Calculated properties

When the reaction PhPO3H2 → C6H6O3P* + H* (by C-H scission; PhPO3H2 = phenylphosphonic acid) on clean ruthenium (0001) surface (slab cell with a surface area of 1.01 nm²) is calculated with optB88-vdW//r2SCAN+rVV10 (remark: not checked against measurements), the E(adsorbed products) − E(separated reactants) is -2.75 eV.

When CHCHCHCH(a) → CHCHCHC(a) + H(a) on the Mo(110) facet is calculated with rev-vdW-DF2 (remark: not checked against measurements), the reaction energy at infinite separation of the adsorbed species is -0.36 eV.

We ran RPBE//rev-vdW-DF2 on Ir(CH2CHCH2)(CO)3* + O* -> Ir(CO)3* + CH2CH(CH2)O* on Ir (211) (remark: this method puts whole depositions too far uphill) and found that its reaction energy at infinite separation of the adsorbed species is -1.22 eV.